First-principles data

We ran PBEsol on Y$_6$AsP$_4$Bi in C2/m (+1.6% strain applied along the [001] axis) and found that its computed band gap E$_g$ is 0.00 eV.
When Mg$_7$NiO$_8$ in P4/mmm is calculated with r2SCAN, the lattice parameter along the a axis is 4.193 Å, the lattice constant c is 8.378 Å, the mass per unit volume is 4.023 g/cm^3 and the mean NN distance is 2.088 Å.
When TiCr$_2$NbO$_8$ in C222 (at a pressure of 6 GPa) is calculated with vdW-DF-cx, the magnetic moment is 0.42 Bohr magnetons per atom.
When Ge$_2$SnC$_2$ in Ima2 is calculated with PET-MAD-S 1.6 (machine-learned potential), the heat of formation is 0.71 eV per atom.